First-principles data

r2SCAN+rVV10 gives wurtzite ZnO containing 8.33 at.% cadmium relative to total cations ((0001) film, biaxial strain ε = +1%, one quasi-random cation arrangement in a Zn44Cd4O48 cell) (remark: not checked against measurements) a low-frequency dielectric constant for E ⊥ c, clamped cell of 9.20 and an ε_33^S (static) of 10.13.

PBEsol predicts that wurtzite ZnO with Ge on 2.08% of the cation sites and compensating vacancies on 2.08% of the cation sites (stress-free, one quasi-random Zn46GeO48 cell) (remark: not checked against measurements) has a low-frequency dielectric constant for E ⊥ c, clamped cell of 10.21 and an ε_33^S (static) of 11.26.

HSE06 predicts that wurtzite ZnS with Cd on 41.7% of the cation sites (stress-free, one quasi-random Zn28Cd20S48 cell) (remark: not checked against measurements) has a low-frequency dielectric constant for E ⊥ c, clamped cell of 8.43, an ε_33^S (static) of 8.96, a high-frequency dielectric constant perpendicular to the c axis of 5.10 and an electronic dielectric constant along [0001] of 5.20.